First-principles data

| Compound | Symmetry | Case | Method | Remark | Result |
|---|---|---|---|---|---|
| a shorted capacitor of polar (Pca21) Hf0.5Zr0.5O2 (001) between W(110) electrodes | - | 8 cation planes thick, ordered alloy, bcc W strained to fit the film, abrupt single-domain model, polarization counted from cubic fluorite, with Y in place of all the outermost cations and 1/2 O removed for each outermost cation at its top interface, at the top electrode | LDA on r2SCAN+rVV10 geometries | the same calculation in r2SCAN+rVV10 missed its lab check; includes any change in the interface's bonding | electron barrier change ΔΦn upon polarization switching (away from the electrode minus toward it) 1.44 eV |
| CuAl | C2/m | Co incorporated on the Al sublattice, Al(2d) site, cell angle β = 125° | DFT-PBEsol | it's magnetic in only some functionals | on-site magnetic moment of the Co point defect, component along the net moment of the supercell 0.00 Bohr magnetons |
| non-crystalline In–Ga–Zn oxide with [In]:[Ga]:[Zn] = 3:1:1 | - | In atom (bonded to 6 O; 3.09 Å from the defect) at interstitial H (charge -1; as a hydroxyl; nearest metals Zn at 2.3 Å, Zn at 2.5 Å, In at 2.5 Å, In at 2.8 Å and Ga at 3.0 Å) | HSE06 on r2SCAN geometries | such values missed their lab check, which had only other elements; a learned potential made the glass; metals trap two of the electrons, and in HSE06 such forms are almost never as stable as charge +1; includes a lasting rearrangement of the glass | ¹¹⁵In quadrupolar coupling constant C_Q -194 MHz |
| ZrO2 | Pca21 | interstitial Co | DD-RSH-CAM | a lower state may be missing; less sure for a partly filled d or f shell; this method missed its lab check | trap level Et − Ev (3+/2+) 1.66 eV; trap depth Ec − Et (3+/2+) 4.80 eV; trap level Et − Ev (2+/1+) 4.48 eV; trap depth Ec − Et (2+/1+) 1.99 eV; trap level Et − Ev (1+/0) 5.35 eV; trap depth Ec − Et (1+/0) 1.12 eV |
| boron arsenide | F-43m | perfect 0° (screw) dislocation, Burgers vector b = 1/2⟨110⟩, ξ = ⟨110⟩, lowest-energy core configuration among those tried, dipole supercell, d_core–core = 17 Å | DFT (r2SCAN) | the same calculation in HSE06 missed its lab check | highest occupied level relative to the bulk VBM (bulk band gap 1.4 eV) 0.11 eV; lowest unoccupied level relative to the bulk VBM (bulk band gap 1.4 eV) 0.91 eV |
| reduced-density amorphous InGaZnO4 (ρ = 4.75 g cm⁻³) | - | Zn atom (bonded to 3 O; 3.08 Å from the defect) at an O vacancy (charge +2; the missing O was bonded to 3 In; nearest metals In at 2.4 Å, In at 2.6 Å, In at 2.9 Å, Zn at 3.1 Å and In at 4.0 Å) | HSE06 on r2SCAN geometries | such values missed their lab check; a learned potential made the glass | electric quadrupole interaction constant C_Q(⁶⁷Zn) 53.0 MHz |
| gaseous SiF2I | - | name: difluoroiodosilyl radical | ωB97M-V//ωB97X-D3(BJ) | - | change in cation energy upon geometry optimization from the neutral structure -1.20 eV; change in anion energy upon geometry optimization from the neutral structure -0.95 eV |
| Mg_W defect 3.1 Å below the W(100) surface | - | - | RPBE on rescaled rev-vdW-DF2 geometries | the same calculation in rev-vdW-DF2 missed its lab check on pure metals | substitution energy of Mg for W relative to bulk Mg and bulk W 1.22 eV; seg. energy (ref. like site at depth 4.6 Å, negative favors this site) -0.44 eV |
| monoclinic ZrO2 (P21/c) alloyed with Si at 3.12% of the metal sites | - | no applied stress, one SQS realization with cell contents Zr31SiO64 | HSE06 on r2SCAN+rVV10 geometries | not checked against measurements | energy above the polar orthorhombic phase (Pca2_1) -61.8 meV per formula unit |
| H_i defect in amorphous In-Ga-Zn oxide, cation ratio In:Ga:Zn = 5:1:6 | - | N = 162 atoms, sample 1 | r2SCAN + transition-state theory | a learned potential made the glass; the activation energy is too high, to judge by measurements | log₁₀(D / cm² s⁻¹) in charge state +1 at 100 °C -15.8; log₁₀(D / cm² s⁻¹) in charge state +1 at 200 °C -12.8; log₁₀(D / cm² s⁻¹) in charge state +1 at 300 °C -10.8; log₁₀(D / cm² s⁻¹) in charge state +1 at 400 °C -9.4 |
| alpha-quartz silicon dioxide | - | C incorporated on the O sublattice neighboring As incorporated on the Si sublattice, charge -1, atom: As with 1 C at 1.79 Å and 2 O at 1.85 to 1.89 Å, part of the defect | PBEsol ΔSCF on r2SCAN geometries | such values missed their lab check | As 3d binding energy minus that of arsenic substituting for silicon in charge state +1 -5.97 eV |
| hafnium | P63/mmc | slip by 1/3[-12-10] on the (10-10) plane, normal strain of +3% across the plane (positive = tensile), σ⊥ held at the resulting value and its work included | RPBE on r2SCAN geometries | not checked against measurements | unstable stacking fault energy γ_usf with relaxation only normal to the slip plane 261 mJ/m² |